We ran PBE on a neutral missing niobium atom in hexagonal MoNbN2 (#187) (supercell size: 36 atoms, reference: pure elements) and found that its formation enthalpy is 0.30 eV.
We ran PBEsol on neutral antisite gallium on the antimony sublattice (site 4 of 5) in rhombohedral ordered In0.6Ga0.2Al0.2Sb (#160) (supercell size: 40 atoms, reference: pure elements) and found that its formation enthalpy is 1.32 eV.
We ran PET-MAD-S 1.6 (machine-learned potential) on neutral antisite carbon on the nitrogen sublattice (site 2 of 5) in trigonal Hf2Zr4CN5 (#156) (supercell size: 36 atoms, reference: pure elements) and found that its formation enthalpy is 1.60 eV.
We ran PET-OMat-S (machine-learned potential) on neutral interstitial nitrogen in cubic IrSi2 (#225) (48-atom supercell, Si-rich conditions) and found that its formation enthalpy is 1.45 eV.
We ran PBE on a neutral missing potassium atom in orthorhombic K2GeAs2 (#72) (supercell size: 30 atoms, reference: pure elements) and found that its formation enthalpy is 1.78 eV.
When a neutral missing calcium atom in tetragonal ordered Sr0.5Ca0.5TiO3 (#121) (supercell size: 40 atoms, reference: pure elements) is calculated with SevenNet-l3i5 (machine-learned potential), the formation enthalpy is 8.07 eV.
We ran PBEsol on a neutral Zn vacancy (site 2 of 4) in Cd2Zn4Se3Te3 (P3m1) (36-atom cell, from the pure elements) and found that its formation enthalpy is 2.30 eV.
We ran PBEsol on a neutral missing silicon atom (next to 4 Si) in tetragonal Si3C (#115) (32-atom supercell, C-rich conditions) (remark: doubtful: it includes the strain energy of another functional's geometry) and found that its formation enthalpy is -0.63 eV.